Crystal; System; Functional; Remark; Result
Al/Rh-terminated RhAl(110) with adsorbed RhH(PF3)3; -; r2SCAN+rVV10//rev-vdW-DF2; "the same calculation in rev-vdW-DF2 missed its lab check; some starts fell apart, so it may be short-lived"; formation energy referenced to solid Rh and gas-phase HF, PH3 and H2 -9.11 eV
SiH2 on Rh(111); -; optB88-vdW//rev-vdW-DF2; "the same calculation in rev-vdW-DF2 missed its lab check; a bond is so stretched that an adsorbate may be little more than its pieces; some starts fell apart, so it may be short-lived"; E_form using SiH4 gas and H2 gas as references -1.59 eV
O_i in amorphous InGaZnO4 with a low mass density of 4.75 g/cm³; at a site where it rests at charge 0 as a peroxide ion, with O bonded to Ga at 1.94 Å, Zn at 2.21 Å, and O bonded to Ga at 2.05 Å, In at 2.21 Å, Fermi level at the conduction band minimum, against ½O2; HSE; "a learned potential made the glass; not checked against measurements, and a related check on crystals missed; one site in one model; includes a lasting rearrangement of the glass"; defect formation energy E^f[X^q] for q = -2 -1.83 eV
atomic N adsorbed on Co/Si-terminated CoSi2(110); -; r2SCAN+rVV10//rev-vdW-DF2; the same calculation in rev-vdW-DF2 missed its lab check; E_form using NH3 gas and H2 gas as references 0.48 eV
CHCHC adsorbed on Si-terminated IrSi(011) (axes b < a < c); -; rev-vdW-DF2; this method missed its lab check; E_form using CH4 gas and H2 gas as references 3.84 eV
CH3CNCH3 adsorbate on Ru/Si-terminated RuSi(110) in the CsCl structure; -; optB88-vdW//rev-vdW-DF2; the same calculation in rev-vdW-DF2 missed its lab check; E_form (ref. CH4(g), NH3(g), H2(g)) 2.48 eV
F_i defect in amorphous In-Ga-Zn oxide, cation ratio In:Ga:Zn = 3:1:1; site where it relaxes to a fluoride ion in the -1 charge state, d(F–In) = 2.23, 2.35, 2.53 Å, EF = EC, μ_F = ½E(F2); DD-PBE0; "a learned potential made the glass; not checked against measurements; one site in one model"; defect formation energy E^f[X^q] for q = -1 -3.33 eV
CCHC(C)CHCHCC on Ru(0001); -; rev-vdW-DF2; this method missed its lab check; E_form using CH4 gas and H2 gas as references 8.21 eV
MoO2(NH)Cl2 adsorbed on Mo/N-terminated β-Mo2N(001); -; optB88-vdW//rev-vdW-DF2; the same calculation in rev-vdW-DF2 missed its lab check; ΔE_form, energy zero set by solid Mo and HCl, NH3, H2O and H2 gases -5.78 eV
nitrogen incorporated in place of oxygen in an amorphous oxide of In, Ga and Zn in the atomic ratio 3:2:1; mean over sites, EF = E_CBM, vs. ½N2 and ½O2; HSE; "a learned potential made the glass; not checked against measurements, and a related check on crystals missed"; "defect formation energy E^f[X^q] for q = +1 5.50 eV; defect formation energy E^f[X^q] for q = -1 3.78 eV"
atomic Si coadsorbed with 6.2 preadsorbed Br atoms per nm² on Mo(110); supercell area of 1.12 nm²; rev-vdW-DF2; this method missed its lab check on clean surfaces; "E_form using SiH4 gas and H2 gas as references -0.55 eV; coverage-induced change in adsorption energy from the clean surface (positive if weaker) 0.60 eV"
Ni(CH3NC(CH3)NCH2) fragment adsorbed on the (110) surface of NiAl terminated by both aluminum and nickel; -; optB88-vdW//rev-vdW-DF2; the same calculation in rev-vdW-DF2 missed its lab check; formation energy referenced to solid Ni and gas-phase CH4, NH3 and H2 4.45 eV
AlF2 adsorbed on Al/Co-terminated CoAl(110); -; RPBE//rev-vdW-DF2; the same calculation in rev-vdW-DF2 missed its lab check; formation energy with Al(s), HF(g) and H2(g) as reference states -3.60 eV
O_i in amorphous In2O3; at a site where it rests at charge 0 as a peroxide ion, with O bonded to In at 2.13 Å, and O bonded to In at 2.11 Å, In at 2.17 Å, Fermi level at the conduction band minimum, against ½O2; HSE06 (relaxed in HSE06); "a learned potential made the glass; not checked against measurements, and a related check on crystals missed; one site in one model; includes a lasting rearrangement of the glass"; defect formation energy E^f[X^q] for q = -1 0.69 eV
cyclo[CH(SiCl2)CHCHCHCH] adsorbed on Ni/Si-terminated NiSi(010) (axes b < a < c); -; RPBE//rev-vdW-DF2; the same calculation in rev-vdW-DF2 missed its lab check; reaction energy of formation from gaseous HCl, SiH4, CH4 and H2 4.19 eV
Ti(NH2)Cp adsorbed on N/Ti-terminated TiN(100); -; optB88-vdW//rev-vdW-DF2; the same calculation in rev-vdW-DF2 missed its lab check; formation energy referenced to solid Ti and gas-phase CH4, NH3 and H2 2.96 eV